Calculated properties

Compound, Space group, Case, Method, Remark, Result
Pd2CuSn, P4/mmm, "neutral Pd-on-Sn antisite, 32-atom cell, from the pure elements", HSE06, doubtful: it includes the strain energy of another functional's geometry, formation enthalpy 0.4 eV
β-Nb2C, -, "Zr incorporated on the Nb sublattice, 1 in every 18 substituted", HSEsol+SOC, -, N(E) within ~0.4 eV of EF 0.372 states/eV per atom
Y2Sc4InN7, R-3m, "neutral vacancy on the Y sublattice, supercell size: 42 atoms, reference: pure elements", PBEsol, -, formation enthalpy 8.3 eV
HfZrO4, I4_1/amd, "neutral vacancy on the Zr sublattice, 24 atoms per supercell", r²SCAN, -, M_tot per cell 4.001 μ_B; maximum atom-resolved spin moment 0.436 μ_B
NaLiZnSe2, C2/m, "(010) surface, 8.1 Å thick", SevenNet-l3i5 (machine-learned potential), -, E_surf 0.4 J m⁻²
Na2Cu2ZrS4, C2/m, "(001) surface, 19.5 Å thick", mBEEF, -, electron affinity (EA) 2.6 eV
Y5Co2Si, Fmmm, "Cu incorporated on the Co sublattice (site 1 of 2), 1 in every 8 substituted", HSE06, -, energy of substitution -0.9 eV
Gd2NCl3, Pbcn, "neutral Cl vacancy (8-fold site), 24-atom cell", PBEsol, -, mean outward relaxation of the nearest neighbours around the defect 0.021 Å; displacement d_max of the most displaced host atom 0.053 Å
PdNiGe, P4/nmm, "As incorporated on the Ge sublattice, 1 in every 8 substituted", r²SCAN, -, lattice parameter a 3.628 Å; lattice parameter c 6.182 Å; average distance from the dopant site to its 9 nearest neighbors 2.512 Å; atomic volume change ΔΩ/Ω0 0.516 %
Ti3Co3RuAl, C222_1, -, r²SCAN+rVV10, -, calculated band gap 0.0 eV
Sr4SbAsBr2, I-4m2, -, r²SCANh, -, calculated band gap 1.9 eV
BaPdGe2, R-3m, "(11-20) surface, 6.4 Å thick", PET-OMAD-S (machine-learned potential), -, E_surf 0.7 J m⁻²
Cu2HgGeSSe3, Cm, "(010) surface, 16.1 Å thick", HSE06, -, "calculated direct gap Eg,dir 1.153 eV"
TiIn, Pmma, -, r²SCAN+SOC, doubtful, average vF 2.275 10⁵ m/s
In2S2Se, R-3m, "sheet, 2 layers", LDA, "doubtful: the cells may differ in a second way, such as a distortion that only some of them made, so their differences needn't come from the stated change", harmonic mean of the directional hole effective masses 0.477 m0
Mg2Hf2Pt3, R3m, "Ag incorporated on the Mg sublattice (13-fold site), 1 in every 8 substituted", PET-MAD-S 1.6 (machine-learned potential), -, energy of substitution 1.2 eV
Ca3Pt4Ga2, C2/m, -, PBEsol, without LO-TO splitting, top zone-centre optical mode 246 cm⁻¹
WRh8, I4/mmm, "(110) surface, 11.4 Å thick", GAM, -, electron work function 4.6 eV
YRuSn2, Cmcm, "(001) surface, 7.4 Å thick", PBEsol, -, electron work function 4.1 eV
CaLaAsSe, R3m, -, SevenNet-l3i5 (machine-learned potential), -, bulk modulus 50 GPa
Sr6AgIn, C2/m, "neutral H in an interstitial position, supercell size: 32 atoms, reference: pure elements", optB88-vdW, doubtful: it includes the strain energy of another functional's geometry, formation enthalpy -0.8 eV
Sc3Pd2, P4/mbm, "(100) surface, 3.6 Å thick", PBEsol, -, E_surf 1.6 J m⁻²
InGa2AlP2N2, P2, -, MACE-MPA-0 (machine-learned potential), -, E_f -0.3 eV per atom
Y2Mg3Ge2, P-1, -, r²SCAN, -, N(E) within ~0.4 eV of EF 0.465 states/eV per atom